Simulation summary

Task: estimate the rev-vdW-DF2 result for the surface reaction MoOF<sub>4</sub>(ads) + SiH<sub>3</sub>(ads) → MoOF<sub>3</sub>(ads) + SiH<sub>3</sub>F(ads) on Mo(110) (remark: this method puts whole depositions too far uphill).
Answer: ΔE of reaction with adsorbates at infinite separation -0.78 eV

Task: estimate the r2SCAN+rVV10//rev-vdW-DF2 result for the reaction CH3C(O)O* → CH2C(O)O* + H* on Ru(10-11) (remark: not checked against measurements).
Answer: ΔE of reaction with adsorbates at infinite separation -0.34 eV

Task: estimate the RPBE//rev-vdW-DF2 result for the reaction Ir(C2H4)(Cp)* → Ir(Cp)* + C2H4* on Ir(111) (remark: this method puts whole depositions too far uphill).
Answer: ΔE of reaction with adsorbates at infinite separation -0.80 eV

Q: What does RPBE//rev-vdW-DF2 give for the formation of 2 H* from surface-bound H<sub>2</sub> on the (111) facet of Rh with CH<sub>2</sub>CHCH<sub>2</sub> already adsorbed at an areal density of 3.0 nm⁻² (surface cell area 1.01 nm²) (remark: not checked against measurements; an adsorbed state may be short-lived; it may split as it lands)?
A: The ΔE of reaction with adsorbates at infinite separation is -0.65 eV.

Task: estimate the optB88-vdW//rev-vdW-DF2 result for the reaction COH* → CO* + H* on W(110) (remark: not checked against measurements).
Answer: ΔE of reaction with adsorbates at infinite separation -0.70 eV

Task: estimate the HSE06-D3(BJ)//r2SCAN+rVV10 result for the reaction O-H* + SiH3Me → O-SiH2Me* + H2 (SiH3Me = methylsilane) on SiOCH, modeled as methylated amorphous SiO<sub>2</sub> with 2.8 Si-CH<sub>3</sub> and 1.4 OH per nm² (1.45 nm² supercell) (remark: not checked against measurements; one patch of a glass that a learned potential made; the slab may have a lower form).
Answer: energy of the adsorbed products relative to the separated reactants -1.22 eV, reaction energy between isolated reactants and isolated products -1.15 eV and by-product desorption energy 0.07 eV